We ran PBEsol on HSE06 geometries on an Al atom occupying a Zn lattice site complexed with a Zn-site vacancy in wurtzite ZnO [P63mc, no. 186] (charge 0, spin 1/2, about C1 symmetry, nucleus: Zn with 4 O at 1.97 to 1.98 Å, 4.81 Å from the atom with the most spin) (remark: the isotropic part lacks core polarization) and found that its ⁶⁷Zn Fermi contact parameter a is -3.14 MHz and its ⁶⁷Zn anisotropic hyperfine constant b (A∥ = a + 2b) is 0.62 MHz.
When N on O's site next to Zn on Ga's site in InGaZnO4 [P2/m] (Ga and Zn ordered in rows, charge +3, spin 1/2, on the O site with 1 Ga and 3 In at a mean 2.15 Å, about C1 symmetry, nucleus: Zn with 4 O at 1.94 to 2.19 Å, 3.01 Å from the atom with the most spin) is calculated with DD-PBE0 on HSE06 geometries (remark: the isotropic part lacks core polarization), the ⁶⁷Zn Fermi contact parameter a is 12.1 MHz and the ⁶⁷Zn anisotropic hyperfine constant b (A∥ = a + 2b) is 1.40 MHz.